First-principles data

A Zn atom (bonded to 4 O at 1.89 to 2.17 Å) in amorphous InGaZnO4 with a low mass density of 5.24 g cm⁻³ (defect-free, melt-quenched sample 3) was studied in HSE06 on r2SCAN geometries (remark: such values missed their lab check; a learned potential made the glass), where its ⁶⁷Zn quadrupole coupling constant (C_Q) equals 30.3 MHz.